{"compound": "amorphous In-Ga-Zn oxide (In:Ga:Zn = 3:1:1)", "system": "O atom (bonded to 2 In and 1 Zn; 2.96 Å from the defect) at an O vacancy holding one H (charge +1; as H on metal; the missing O was bonded to 3 In and 1 Zn; nearest metals In at 2.1 Å, In at 2.2 Å, Zn at 2.6 Å, In at 2.7 Å and Zn at 2.9 Å)", "method": "LAK on r²SCAN geometries", "remark": "such values missed their lab check; a learned potential made the glass", "quadrupole coupling C_Q of ¹⁷O [MHz]": 4.16}
{"compound": "amorphous In-Ga-Zn oxide (In:Ga:Zn = 2:1:2)", "system": "O atom (bonded to 1 In, 1 Ga and 1 Zn; 3.49 Å from the defect) at an O vacancy (charge +2; the missing O was bonded to 3 In and 1 Zn; nearest metals Zn at 2.0 Å, In at 2.2 Å, In at 2.6 Å, Zn at 2.8 Å and In at 3.2 Å)", "method": "HSE06 on r²SCAN geometries", "remark": "such values missed their lab check; a learned potential made the glass", "quadrupole coupling C_Q of ¹⁷O [MHz]": 5.07}